First-principles data

1. the first transition state in the aqueous cleavage of the Si-H bond of Si(OSiH3)(SiH3)2-H (a cluster model of silicon's native oxide) by NH2O⁻, 3 further explicit waters, etchant at 1 mol/L, associative path; at this point: Si-O forms and H transfer: ωB97M-V/SMD//B3LYP-D4 Si-H Wiberg bond order (bond to the leaving group) 0.92, intrinsic atomic orbital charge on the central Si 0.67 e, intrinsic atomic orbital charge on the leaving H -0.15 e, Si-O Wiberg bond order (forming bond) 0.14